Calculated properties

The reaction H2O(g) + C2H5* → OH* + C2H6(g) (exchange with a surface group; the molecule's H atom bonds to the surface group's C atom, and the rest of the molecule stays on the surface) at a surface In atom on H/InN(0001), with the reaction site excluded from the H coverage (0.75 ML H coverage, H on an adjacent In, 1.30 nm² surface cell) was studied in r2SCAN+rVV10, where its Bader atomic charge Q(In) of the reacting atom in the transition-state structure equals 1.53 e, its Bader atomic charge Q(C) of the reacting atom in the transition-state structure equals -0.41 e, its Bader atomic charge Q(O) of the reacting atom in the transition-state structure equals -1.21 e and its Bader atomic charge Q(H) of the reacting atom in the transition-state structure equals 0.45 e.
Within r2SCAN+rVV10, the reaction Cl* + H* → HCl(g) (recombinative desorption) at two top atoms that face each other across a trough (In-Cl and P-H) on otherwise clean InP(110) surface (lateral cell area of 1.47 nm²) (remark: the saddle may be that of another motion) is found to have a Bader atomic charge Q(In) of the reacting atom in the transition-state structure of 0.93 e, a Bader atomic charge Q(P) of the reacting atom in the transition-state structure of -0.84 e, a Bader atomic charge Q(H) of the reacting atom in the transition-state structure of 0.32 e and a Bader atomic charge Q(Cl) of the reacting atom in the transition-state structure of -0.29 e.